{"compound": "CF2I⁺ formation from gas-phase CF2I2 (e⁻ + CF2I2 → CF2I⁺ + I + 2e⁻)", "method": "B2GP-PLYP-D3(BJ)//ωB97X-D3(BJ)", "remark": "this method's mean absolute error is over its lab check's limit", "thermodynamic threshold energy at 0 K [eV]": 10.04}
{"compound": "gaseous SiN", "system": "name: silicon mononitride", "method": "CCSD(T)//ωB97X-D3(BJ)", "remark": "not checked against measurements", "vertical IP [eV]": 10.19, "vertical EA [eV]": 3.17, "anion vertical detachment energy [eV]": 3.07}
{"compound": "CuInP2S6-type monolayer CuInP2S6", "system": "in a form with no polar shift, on its own relaxed lattice", "method": "r2SCAN+rVV10", "remark": "not checked against measurements", "energy measured from the polar state [meV per 10-atom cell]": 244.12}
{"compound": "amorphous Si3N4 slab terminated by NH2 (4.3 nm⁻²) and NH (4.3 nm⁻²)", "system": "Si atom (bonded to 2 H and I, and to N of the surface) of intact adsorbed SiH2I2, θ = 0.86 nm⁻²", "method": "r2SCAN ΔSCF on r2SCAN+rVV10 geometries", "remark": "not checked against measurements; one small patch, and a learned potential made the glass; the surface is metastable, as it has a lower form; partly dissociated, with a bond stretched by over 18%", "Si 2p3/2 core-level shift relative to Si bonded to 2 H and 2 I in gas-phase SiH2I2 [eV]": -2.85, "initial-state ΔBE of Si 2p3/2 (reference: Si bonded to 2 H and 2 I in SiH2I2 vapor) [eV]": -1.68, "final-state contribution to the Si 2p3/2 core-level shift relative to Si bonded to 2 H and 2 I in gas-phase SiH2I2 [eV]": -1.17}